Computed values

1. CaSnO2S (P4mm): PBEsol mean electron mass 0.16 electron masses
2. ordered Mg0.75Hg0.25S (Cmmm): r2SCAN mean electron mass 0.25 electron masses
3. CaCd2C3N6 (C2/m): LDA mean electron mass 0.84 electron masses
4. ordered Mg0.5Cd0.5GeAs2 (I-4): SCAN mean electron mass 0.05 electron masses
5. PbZn3Se2Te2 (Cm): PBEsol mean electron mass 0.18 electron masses
6. GaB4As4Sb (I-4): LDA mean electron mass 0.30 electron masses
7. Ga4AlP4As (Imm2): optB86b-vdW mean electron mass 0.21 electron masses
8. BaSr2V2O8 (R3m): PBEsol mean electron mass 1.94 electron masses
9. Gd3CuO6 (P-1): LDA+U mean electron mass 1.95 electron masses
10. Cs2SF4Cl2 (I4/m): TPSS (remark: doubtful) mean electron mass 2.35 electron masses
11. Sr2SiO4 (I4/mmm): LDA mean electron mass 0.54 electron masses
12. ScNbO4 (Pnc2): r2SCAN (remark: doubtful) mean electron mass 2.67 electron masses